Computed values

- bare TiN(100), surface Ti atom (bonded to 5 N, and to C of the adsorbate; 0.2 Å above the adsorbate-free surface's top heavy atom) beside the adsorbed product of the step AlMe2Cl → AlMeCl* + Me*, coverage 0.86 per nm²: RPBE ΔSCF on r2SCAN+rVV10 geometries (remark: its lab check passed, but had no case like this; the program warned about the relaxation's electronic state; its calibration, in a metal, may not carry over; the product may have lower forms) core-level Ti 2p3/2 binding energy (from the Fermi level, calibrated to one measured line) 455.08 eV